First-principles data

Q: What does HSE06+D3 give for CuInP2Se6 (CIPSe) (space group P-31c)?
A: The ΔHf is -0.3 eV/atom.

Task: estimate the HSE06 result for BaNiO3 (barium nickelate) (space group R-3m).
Answer: ΔHf -1.7 eV/atom

Task: estimate the LDA result for LiIn2S4 (space group Fd-3m).
Answer: ΔHf -0.6 eV/atom

Task: estimate the r2SCAN result for Li3Ho4F15 (space group Pmma).
Answer: ΔHf -4.1 eV/atom

Q: What does r2SCAN give for Mg3BeS4 (space group Pmn2_1)?
A: The ΔHf is -1.5 eV/atom.

Q: What does r2SCAN give for Sr2SiO4 (space group Pnma)?
A: The ΔHf is -3.2 eV/atom.
In experiments on it, the formation enthalpy is -2270.5 kJ/mol (298 K).

Q: What does r2SCAN give for Cd2B9N9 (space group P2/m)?
A: The ΔHf is -1.2 eV/atom.

Task: estimate the r2SCAN+rVV10 result for InAl2Sb3 (space group P-4m2).
Answer: ΔHf -0.2 eV/atom

Task: estimate the HSE06 result for TiSn2SiO6 (space group R3m).
Answer: ΔHf -2.0 eV/atom

Task: estimate the r2SCAN+rVV10 result for Mo4Sb6Te17 (space group P312).
Answer: ΔHf -0.2 eV/atom

Task: estimate the r2SCAN result for Ag2InAlTe4 (space group Pmn21).
Answer: ΔHf -0.4 eV/atom

Q: What does r2SCAN give for orthorhombic lutetium nickelate?
A: The ΔHf is -2.5 eV/atom.

Q: What does HSE06 give for ordered In1.5Ga0.5O3 (space group R3)?
A: The ΔHf is -1.7 eV/atom.

Q: What does revTPSS give for ScPb6As7 (space group R-3)?
A: The ΔHf is -0.1 eV/atom.

Q: What does r2SCAN give for CaLuHf2N4 (space group R-3m)?
A: The ΔHf is -1.9 eV/atom.

Task: estimate the HSE06 result for ZnGaON (space group P3m1).
Answer: ΔHf -1.0 eV/atom

Task: estimate the r2SCAN result for YAgO2 (space group R-3m).
Answer: ΔHf -2.3 eV/atom

Q: What does r2SCAN give for Li2MgSi (space group F-43m)?
A: The ΔHf is -0.3 eV/atom.

Q: What does r2SCAN+rVV10 give for CuHgCdAlTe4 (space group I-4)?
A: The ΔHf is -0.4 eV/atom.

Task: estimate the r2SCAN result for NaCd11 (space group I4_1/amd).
Answer: ΔHf -0.1 eV/atom

Q: What does r2SCANh give for NaBi2CuTe4 (space group R3m)?
A: The ΔHf is -0.4 eV/atom.

Task: estimate the HSE06 result for Y16O21N2 (space group P1).
Answer: ΔHf -3.4 eV/atom

Q: What does r2SCAN give for cotunnite-type ZrO2 (space group Pnma)?
A: The ΔHf is -3.7 eV/atom.
Experimentally, ZrO2 (α, monoclinic, P21/c) has a formation enthalpy of -263.04 kcal/mol (single crystal, 298.15 K).

Task: estimate the r2SCAN+rVV10 result for ZnIn2SnP4 (space group I-4).
Answer: ΔHf -0.3 eV/atom